First-principles data

formula  space group  system  method  remark  enthalpy of formation [eV per atom]  measured
tetragonal Pb3O4  -  -  r2SCAN+rVV10  -  -1.20  formation enthalpy = -730.7 kJ/mol, or -1.0818 eV/atom
CuCrSnSe4  Imma, #74  -  LDA  doubtful: it includes the strain energy of another functional's geometry  -0.32  -
ThPt2  I4/mmm  -  r²SCAN  -  -1.34  -
Pd4AuSn  C2/m  -  PET-OMAD-S (machine-learned potential)  -  -0.36  -
Ti6SiC2  P-6, #174  -  MACE-MPA-0 (machine-learned potential)  -  -0.51  -
Ca2AsH  P4/nmm, #129  -  HSE06  -  -1.04  -
ordered Ta0.2Nb0.8  I4/m, #87  -  HSE06  doubtful: it includes the strain energy of another functional's geometry  0.00  -
Zn3Mo2O9  P21/m, #11  -  HSE06  doubtful: it includes the strain energy of another functional's geometry  -1.79  -
W2ReMoS6Se2  -  two-dimensional crystal  r²SCAN  -  -0.72  -
CaFe3O4  Pm-3m, #221  -  AM05  doubtful: it includes the strain energy of another functional's geometry  -1.21  -
La2Au6Al  P-3m1  -  r2SCAN+SOC  doubtful: it includes the strain energy of another functional's geometry  -0.74  -
MoBrCl3  C2/m, #12  -  r2SCAN+rVV10  -  -1.08  -
MnFe3Ni2  C2/m, #12  -  MACE-MPA-0 (machine-learned potential)  -  0.01  -
LiUFe4P4  Cmmm  -  PBEsol  -  -0.80  -
MgScHfFe  P4mm  -  LDA  doubtful: it includes the strain energy of another functional's geometry  -0.15  -
La3Ga4  Immm  -  r2SCAN+SOC  -  -0.75  -